[optB88-vdW//r2SCAN+rVV10] bare tungsten(110), reaction BuCN → C5H8N* + H* (by C-H scission; BuCN = pentanenitrile), 1.13 nm² cell (remark: r2SCAN+rVV10 missed its lab check on barriers): surface reaction barrier starting from the adsorbed state = 0.87 eV, transition-state level, with the zero of energy at the separated reactants = -2.66 eV
[r2SCAN meta-GGA] N4Si3 (P63/m), β-Si3N4-type structure, in shear on (01-10) along [0001], other stresses relaxed: Si-N bond length (most elongated bond of this type) under a shear strain of 0% = 1.729 angstrom, Si-N bond length (most elongated bond of this type) under a shear strain of 1.4% = 1.729 angstrom, Si-N bond length (most elongated bond of this type) under a shear strain of 3.5% = 1.730 angstrom, Si-N bond length (most elongated bond of this type) under a shear strain of 7% = 1.734 angstrom, Si-N bond length (most elongated bond of this type) under a shear strain of 10.5% = 1.741 angstrom, Si-N bond length (most elongated bond of this type) under a shear strain of 14% = 1.752 angstrom
[LAK on r2SCAN geometries] amorphous InGaZnO4 (cooled at 3 K/ps), O atom (bonded to 1 Ga and 3 Zn; 2.08 Å from the defect) at interstitial H (charge -1; as a hydroxyl; nearest metals Ga at 2.4 Å, Ga at 2.5 Å, Zn at 2.5 Å, Ga at 2.8 Å and In at 2.8 Å) (remark: such values missed their lab check; a learned potential made the glass; the structure isn't a minimum in HSE06; metals trap two of the electrons, and in HSE06 such forms are almost never as stable as charge +1; includes a lasting rearrangement of the glass): C_Q(¹⁷O) = -2.37 MHz
[scalar-relativistic r2SCAN] pair of neutral Be and Ne atoms in vacuum, lowest electronic state found, relative to the separate atoms (remark: not checked against measurements): E_int at R = 0.25 Å = 638.9 eV, E_int at R = 0.3 Å = 440.2 eV, E_int at R = 0.35 Å = 322.8 eV, E_int at R = 0.4 Å = 247.7 eV, E_int at R = 0.45 Å = 190.9 eV, E_int at R = 0.5 Å = 144.7 eV
[rev-vdW-DF2//r2SCAN+rVV10] F-covered Al(111) at a coverage of 29.0 F atoms/nm², starting from the clean surface, reaction 1/2 F2(g) → F(surface), 0.83 nm² cell (remark: r2SCAN+rVV10 missed its lab check; a rebuilt layer, which a real surface needn't reach): ΔE_r averaged over coverage from 0 to this value = -4.68 eV, ΔE_r averaged over the coverage interval starting at 21.8 nm⁻² and ending at this coverage = -5.03 eV
[r2SCAN meta-GGA] NaCl-type Al0.83Sc0.17N with Lu substituting 16.7% of the cations, stress-free, one quasi-random Al32Sc8Lu8N48 cell (remark: the same calculation in r2SCAN+rVV10 missed its lab check): energy difference from the wurtzite phase, E − E_wurtzite = 214.0 meV per formula unit
[r2SCAN + Boltzmann transport] Mo-terminated A15 Mo3Si(111) with a flat, clean surface, primitive surface cell (remark: this method missed its lab check on pure metals): fraction of drift momentum lost in surface scattering, 1 - p (0 if specular) = 1.124, (ρ − ρ_bulk)·d per surface of a thick film = 18.84 μΩ cm nm, diffuse scattering fraction 1 - p before relaxation (0 for specular scattering) = 1.145, slope of film resistivity versus inverse thickness per surface, thick-film limit, if surface scattering were fully diffuse = 16.76 μΩ cm nm
[transition-state theory on HSE06-D3(BJ)//r2SCAN+rVV10 with a CCSD(T) cluster correction] otherwise H-covered Si(001)-2×1, reaction SiCl2(g) → SiCl2* (addition to dangling bonds; the Si atom bridges the two sites) at the two atoms of one dimer (bare Si and bare Si), 2.36 nm² cell (remark: r2SCAN+rVV10 missed its lab check on barriers; a lower path may exist): lg(k/s⁻¹), adsorbed state → TS, at 400 °C = 4.9, lg(k/s⁻¹), adsorbed state → TS, at 600 °C = 6.6, lg(k/s⁻¹), adsorbed state → TS, at 800 °C = 7.7, lg(k/s⁻¹), adsorbed state → TS, at 1000 °C = 8.4
[HSE06 hybrid DFT] alpha-Ge, Cu at a substitutional site, net spin 1 μB at charge -2 and 0 μB at charge -3 (remark: such energies were too low in their lab check): vertical emission energy for radiative electron capture at charge state -2 = 0.10 eV, vertical optical ionization energy, electron to the conduction band, initial charge state -3 = 0.26 eV, vertical transition energy for radiative hole capture, initial charge state -3 = 0.53 eV, vertical excitation energy from the VBM to the defect level, initial charge state -2 = 0.69 eV
[PBE0-D3(BJ)/SMD//B3LYP-D4] aqueous cleavage of the Ge-O bond of Ge(GeH3)3-OH (a cluster model of germanium) by H2O2 (keeping its O-O bond), 3 further explicit waters, etchant at 1 mol/L, associative path (remark: this method missed its lab check): Gibbs free energy barrier at 25 °C (largest rise from the reactants or any preceding minimum) = 101.4 kJ/mol, base-10 logarithm of the per-bond Eyring rate in s⁻¹ at 25 °C and an etchant concentration of 1 mol L⁻¹ = -5.0
[PBEsol on r2SCAN+rVV10 geometries] anatase TiO2 co-doped with 1 La and 1 V on Ti sites per 8 formula units, lowest arrangement found, stress-free, space group Cm, the ideal anatase cell's axes a ≤ b (remark: this method missed its lab check; functionals give different space groups): electronic contribution to the permittivity along a = 6.10, ion-clamped dielectric constant along b = 6.13, ε_∞ along c = 5.47
[RPBE//r2SCAN+rVV10] initially bare NiSi(010), in the setting Pnma, whose b is the shortest axis, after adsorbing 10.6 F per nm², reaction 1/2 F2(g) → F(surface), 1.13 nm² cell (remark: not checked against measurements; a rebuilt layer, which a real surface needn't reach; the starting surface has a lower form): ΔE_r averaged over coverage from 0 to this value = -3.68 eV, ΔE_r averaged over the coverage interval starting at 7.1 nm⁻² and ending at this coverage = -3.39 eV
[DFT-LDA] P42/nmc HfO2 containing 12.5 cation% P and compensating cation vacancies on 3.12% of the cation sites, stress-free, one quasi-random Hf27P4O64 cell (remark: the same calculation in r2SCAN+rVV10 missed its lab check; the tetragonal cell is distorted, and is tetragonal only on average): ε_r^S (static, mean) = 26.4, lowest principal clamped static permittivity ε^S = 18.1, intermediate principal component of the static permittivity tensor (clamped) = 28.9, largest principal low-frequency dielectric constant, clamped (fixed strain) = 32.4
[r2SCAN meta-GGA] layered hexagonal AlN co-doped with 25 cat% Ca and 25 cat% Zr, held flat, stress-free, one quasi-random Al24Ca12Zr12N48 cell (remark: not checked against measurements): a lattice parameter = 3.589 angstrom, c lattice parameter = 4.532 angstrom
[HSE06 on r2SCAN geometries] amorphous In-Ga-Zn-O (In:Ga:Zn = 1:3:2), Ga atom (neighbours O at 1.85, 1.88 and 1.89 Å; H at 1.58 Å; nearest metal Zn at 2.91 Å; 1.58 Å from the defect) at interstitial H (charge -1; as H on metal; nearest metals Ga at 1.6 Å, Ga at 2.5 Å, Zn at 2.8 Å, Zn at 2.9 Å and Zn at 3.4 Å) (remark: such values missed their lab check; a learned potential made the glass; usually not the lowest form at this charge; includes a lasting rearrangement of the glass): nuclear quadrupole coupling constant C_Q of ⁷¹Ga = -16.8 MHz, quadrupolar asymmetry parameter η_Q = 0.88
[harmonic transition-state theory on rev-vdW-DF2] elementary step AlBrI* → AlBr* + I* at the Al/Sc-terminated (111) surface of Al3Sc (remark: this method missed its lab check on barriers): log10 k_f(200 °C) in s⁻¹ = 12.1, log10 k_f(300 °C) in s⁻¹ = 12.2, log10 k_f(400 °C) in s⁻¹ = 12.2, log10 of the reverse rate constant in s⁻¹ at 300 °C, per site at unit coverages = 10.3
[RPBE//r2SCAN+rVV10] bare ruthenium(0001), inhibitor layer of 1,2-ethanedithiol (bound by ethanedithiol → C2H5S2* + ½ H2), 1.57 nm² cell (remark: r2SCAN+rVV10 missed its lab check on layers' densities and losses): reaction energy per newly adsorbed molecule as the surface density rises from 0 to 0.6 molecules/nm² = -2.01 eV, reaction energy per newly adsorbed molecule as the surface density rises from 0.6 to 1.3 molecules/nm² = -1.71 eV, reaction energy per newly adsorbed molecule as the surface density rises from 1.3 to 1.9 molecules/nm² = -1.45 eV, reaction energy per newly adsorbed molecule as the surface density rises from 1.9 to 2.5 molecules/nm² = -1.45 eV, reaction energy per newly adsorbed molecule as the surface density rises from 2.5 to 3.2 molecules/nm² = -0.92 eV, reaction energy per newly adsorbed molecule as the surface density rises from 3.2 to 3.8 molecules/nm² = -0.18 eV
[HSE06 on r2SCAN+rVV10 geometries] a free-standing (011) film of 8 cation layers cut from monoclinic (P21/c) ZrO2, at +1.5% biaxial strain, bare (remark: not checked against measurements; the k-mesh can miss a band edge): electron affinity (EA) based on the bulk conduction band edge, averaged over the top and bottom surfaces = 1.61 eV
[r2SCAN+rVV10] organosilica glass (SiCOH) with Si:CH3 = 3:1 (model composition Si30C10O55H30), reaction Si-O + NH3 → Si-NH2 + H-O of one molecule with one Si-O bond, at one 1.61 Å bond picked as typical, with the attacked Si bonded to 4 O, and the leaving O to 2 Si at an angle of 132° to the bond (remark: this method missed its lab check on reaction energies; the glass is a bond-switching model): reaction Gibbs energy at 25 °C and 1 bar partial pressure of each gas = 1.44 eV, reaction Gibbs energy at 400 °C and 1 bar partial pressure of each gas = 2.06 eV, reaction Gibbs energy at 900 °C and 1 bar partial pressure of each gas = 2.83 eV
[r2SCAN meta-GGA] GaN with 16.7% cation-site Lu doping in the layered-hexagonal (h-BN-type) phase, layers held planar, clamped to the wurtzite phase's (0001) plane at +1% biaxial strain, one quasi-random Ga40Lu8N48 cell (remark: not checked against measurements): relative energy (wurtzite film = 0) = 405.1 meV per formula unit
[PBEsol + Boltzmann transport with a constant mean free path] B2Co3Zr (R-3m), r2SCAN structure (remark: the same calculation in r2SCAN missed its lab check; so anisotropic that a polycrystal's value can lie far from the mean): apparent Hall density at T = 295 K based on the magnitude of the average R_H = 3.34 ×10²² cm⁻³, Hall mobility per nanometre of carrier mean free path (T = 295 K) = 1.07 cm2/V·s
[DFT (PBEsol)] GePdTi (Pnma), r2SCAN structure, axes b < a < c: average Fermi velocity = 2.12 ×10⁵ m/s
[a collision-limit estimate on r2SCAN-D4//PBE0-D3(BJ)] gas-phase reaction InPh3 → InPh2 + Ph (remark: not checked against measurements): upper-bound log10 k(p→∞) at 200 °C, with k in s⁻¹ = -10.5, upper-bound log10 k(p→∞) at 300 °C, with k in s⁻¹ = -5.1, upper-bound log10 k(p→∞) at 400 °C, with k in s⁻¹ = -1.3
[ωB97M-V//r2SCAN+rVV10] a-SiO2 with a surface OH coverage of 4.1 per nm², full inhibitor layer of methoxytrimethylsilane (bound by SiMe3(OMe) + H* → SiC3H9* + CH4O), 1.45 nm² cell, 2.8 molecules per nm² (remark: r2SCAN+rVV10 missed its lab check on layers' densities and losses; one patch of a glass that a learned potential made; the slab has a lower form; this layer may not form): mean reaction energy per molecule = -0.39 eV, reaction energy for returning the most weakly bound molecule to the layer = -0.19 eV